Computed values

- magnesium copper oxide (Mg3CuO4) (Pm-3m), -0.5% biaxial strain in the (001) plane: GGA-PBEsol calculated band gap 0.00 eV
- Tm-Au compound TmAu (Pm-3m): GGA-PBE calculated band gap 0.00 eV
- Fe-Co-Pd compound Fe2CoPd (P-6m2): GGA-PBEsol volume 12.1 Å³/atom
- Ge4N4OS (Cm), -1% uniaxial strain along [010]: PBE+D3 calculated smallest direct gap 2.947 eV
- copper gallium carbide (CuGaC) (F-43m): GGA-PBEsol density of states within about 0.2 eV of the Fermi level 0.041 states/eV per atom
- ordered AlSb0.25P0.75 (P-43m), +2% uniaxial strain along [001], other dimensions held: GFN1-xTB (tight binding) energy relative to the unstrained cell 2.746 meV/atom, uniaxial stress, positive in tension 1.967 GPa
- ordered W0.25Mo0.75Te2 (Pmm2), +1% biaxial strain in the (010) plane: r2SCAN+rVV10 volume 26.2 Å³/atom
- gallium aluminum arsenide (Ga5AlAs6) (P3m1): GGA-PBE hole mass (harmonic mean over directions) 0.059 m_e